reaction Rh(EtCp)(cod)* → Rh(cod)* + (EtCp)* on Rh(211) precovered with 7.9 O per nm², 1.78 nm² cell, cod: 1,5-cyclooctadiene | rev-vdW-DF2 (remark: this method missed its lab check on clean surfaces' barriers) | forward activation barrier from the adsorbed reactant 1.06 eV
intermediate in the aqueous oxidation of the Ge-H bond of Ge(GeH3)(OH)2-H (a cluster model of germanium) by H2O2, 3 further explicit waters, etchant at 1 mol/L, multistep oxidation; at this point: adduct | ωB97M-V/SMD//B3LYP-D4 | Wiberg bond index of the Ge–H bond to the leaving group 0.90 | IAO-derived charge of the germanium center 1.02 e | q<sub>IAO</sub>(leaving H) -0.12 e
corundum (Al<sub>2</sub>O<sub>3</sub>), F<sub>O</sub>–Ge<sub>Al</sub> pair, charge +1, spin 1/2, about C1 symmetry, nucleus: O with 3 Al at 1.85 to 1.99 Å and 1 Ge at 1.89 Å, 1.89 Å from the atom with the most spin | HSE06 (remark: this charge is never the stable one) | isotropic hyperfine parameter a for ¹⁷O -95.2 MHz | ¹⁷O anisotropic hfi parameter (A∥ − a)/2 -18.9 MHz | C<sub>Q</sub>(¹⁷O) 3.28 MHz | asymmetry parameter of the electric-field-gradient (EFG) tensor 0.88 | spin-up minus spin-down electron count in the atom's Voronoi cell 0.110 electrons | s-projected spin magnetization within the atom's PAW sphere 0.011 electrons
non-crystalline In-Zn oxide of metal composition In:Zn = 1:2, O atom (bonded to 2 In and 2 Zn; 2.77 Å from the defect) at an O vacancy with two H 4.3 Å away (charge 0; as two H on metals; the missing O was bonded to 4 In; the metals nearest to the vacant site are In at 2.2 Å, In at 2.7 Å, In at 2.7 Å, In at 2.9 Å and Zn at 3.0 Å) | r²SCAN (remark: not checked against measurements; a learned potential made the glass; includes a lasting rearrangement of the glass; with the core hole its sign may differ) | initial-state contribution to the O 1s binding energy shift from the average over O atoms in the defect-free film 0.16 eV | O 1s binding energy shift in the initial-state approximation, relative to the same atom without the defect 0.05 eV
C diffusion along the Σ9 (111)/(-1-15)[1-10] asymmetric tilt grain boundary in fcc Cu | r²SCAN (remark: this method missed its lab check; metastable, as the host can rebuild around the defect) | activation energy for diffusion along [1-10] (including any defect formation energy) 0.41 eV | activation energy for diffusion along [11-2] (including any defect formation energy) 1.70 eV | change in diffusion activation energy from bulk to boundary (direction of lowest activation energy) -0.75 eV | activation energy in the easiest direction minus the bulk value, plus the segregation energy -1.42 eV
monoclinic HfO2 (P21/c), Br on O's site, charge 0, spin 1/2, on the O site with 3 Hf at a mean 2.08 Å, about C1 symmetry, nucleus: Hf with 7 O at 2.05 to 2.24 Å, 3.47 Å from the atom with the most spin | HSE06 | spin-up minus spin-down electron count in the atom's Voronoi cell 0.011 electrons | d contribution to the site's PAW-sphere spin magnetisation 0.011 electrons
gaseous SbCl2(PMe3), name: dichloro(trimethylphosphine)antimony | ωB97M-V//ωB97X-D3(BJ) (remark: not checked against measurements) | electron affinity E(optimized neutral) − E(optimized anion) 2.07 eV
CHCHCH* → C<sub>2</sub>H<sub>2</sub>* + CH* on Al-terminated NiAl(100) | harmonic transition-state theory on optB88-vdW//rev-vdW-DF2 (remark: the same calculation in rev-vdW-DF2 missed its lab check on barriers; a much lower path may exist) | log10 k<sub>fwd</sub> (s⁻¹) at 200 °C -7.8 | log10 k<sub>fwd</sub> (s⁻¹) at 300 °C -4.2 | log10 k<sub>fwd</sub> (s⁻¹) at 400 °C -1.6 | log10 k<sub>b</sub> (s⁻¹ per site, unit coverages) at 300 °C -2.9
non-crystalline In-Zn oxide of metal composition In:Zn = 5:1, Zn atom (bonded to 4 O; 3.54 Å from the defect) at interstitial H (charge +1; as a hydroxyl; nearest metals Zn at 2.5 Å, In at 2.6 Å, In at 2.7 Å, In at 2.9 Å and In at 3.1 Å) | LAK on r2SCAN geometries (remark: such values missed their lab check; a learned potential made the glass) | ⁶⁷Zn quadrupolar coupling constant C_Q 19.7 MHz
CH3CNHCH adsorbed on Co/Si-terminated CoSi2(110) | r2SCAN+rVV10//rev-vdW-DF2 (remark: the same calculation in rev-vdW-DF2 missed its lab check) | formation energy taking CH<sub>4</sub>(g), NH<sub>3</sub>(g) and H<sub>2</sub>(g) as reference states 3.03 eV
non-crystalline Ga-Zn oxide of metal composition Ga:Zn = 1:5, O atom (of a hydroxyl; neighbours Zn at 2.01 Å (which has 4 O), Zn at 2.01 Å (4 O), Zn at 2.04 Å (4 O); H at 0.977 Å; 0.98 Å from the defect) at interstitial H (charge +1; as a hydroxyl; nearest metals Zn at 2.4 Å, Zn at 2.5 Å, Zn at 2.6 Å, Zn at 2.6 Å and Ga at 2.8 Å) | r²SCAN (remark: not checked against measurements; a learned potential made the glass; without the cell's charged background, about 0.2 eV higher per unit of positive charge; with the core hole its sign may differ) | initial-state contribution to the O 1s binding energy shift from the average over O atoms in the defect-free film 0.83 eV | O 1s binding energy shift in the initial-state approximation, relative to the same atom without the defect 1.13 eV
non-crystalline Ga-Zn oxide of metal composition Ga:Zn = 5:1, Ga atom (bonded to 4 O; 2.53 Å from the defect) at interstitial H (charge -1; as H on metal; nearest metals Ga at 1.5 Å, Zn at 2.1 Å, Ga at 2.5 Å, Ga at 2.8 Å and Ga at 2.9 Å) | r²SCAN (remark: such values missed their lab check; a learned potential made the glass; usually not the lowest form at this charge) | ⁷¹Ga quadrupolar coupling constant C_Q 12.7 MHz | EFG tensor asymmetry 0.22